With r2SCAN+rVV10, we obtain for a surface O atom (bonded to Si, and to Al of the adsorbate; accepting an H bond from O; 0.3 Å below the adsorbate-free surface's top heavy atom) beside the adsorbed product of the step O-H* + AlMe3 → O-AlMe2* + CH4 on α-quartz SiO2(10-10) with 7.6 vicinal silanols per nm² (coverage 0.76 per nm²) (remark: the product may have lower forms) a d(O–Si) of 1.60 angstrom, an O–Al bond length to the adsorbate of 1.80 angstrom and a H-to-acceptor distance in the hydrogen bond received from oxygen of 1.75 angstrom.